Computed values

We ran CCSD(T) with measured sublimation enthalpies on the overall reaction MoCl5(g) + (5/4) Si2H6(g) → Mo(s) + (5/2) SiCl2(g) + (15/4) H2(g) and found that its reaction enthalpy at 298 K is -1.27 eV.